[DFT-PBEsol] NbZrCaKO₆ (space group F4̄3m, cubic): lowest zone-center optical phonon frequency (negative if imaginary) = -182.6 1/cm
[DFT-PBE] Hf2Zr3S10, sheet, +2.4% biaxial strain in its plane: lowest zone-center optical phonon frequency (negative if imaginary) = 28.67 1/cm
[MACE-MPA-0 (machine-learned potential)] NbTaLi₂O₆ (space group C2, monoclinic): lowest zone-center optical phonon frequency (negative if imaginary) = 40.98 1/cm
[PET-OMAD-S (machine-learned potential)] ZnMg₃O₄ (space group Pm3̄m, cubic), +2.4% shear, axes [001] and [110]: lowest zone-center optical phonon frequency (negative if imaginary) = 183.3 1/cm
[DFT-PBEsol] In₄P₂AsSb (space group P4̄2m, tetragonal): lowest zone-center optical phonon frequency (negative if imaginary) = 45.20 1/cm
[DFT-PBEsol] MoZrN₂ (space group P3̄m1, trigonal): lowest zone-center optical phonon frequency (negative if imaginary) = 178.3 1/cm
[DFT-PBE] GaBP₂ (space group P4̄m2, tetragonal), cell parameters taken from AlBP₂: lowest zone-center optical phonon frequency (negative if imaginary) = 168.7 1/cm
[PBE+D3(BJ)] indium(II) telluride (space group P6₃/mmc, hexagonal), uniaxial strain ε = +1.6% along [112̄0]: lowest zone-center optical phonon frequency (negative if imaginary) = 16.48 1/cm